DFT results

crystal, system, theory, remark, "forward barrier E_a,fwd, referenced to the adsorbed reactant [eV]"
reaction Ir(C2H4)2(Cp)* → Ir(cyclo[CCHCHCHCH])(C2H4)2* + H* on Ir(211) precovered with 7.7 O per nm², supercell area of 1.82 nm², r2SCAN+rVV10//rev-vdW-DF2, the same calculation in rev-vdW-DF2 missed its lab check on clean surfaces' barriers, 0.71
O2(ads) → 2 O(ads) on Ru(0001) covered with 2.9 PF3 nm⁻², supercell area of 1.02 nm², optB88-vdW//rev-vdW-DF2, the same calculation in rev-vdW-DF2 missed its lab check on clean surfaces' barriers; an adsorbed state may be short-lived; the saddle is mainly another motion than the bond's breaking, 0.22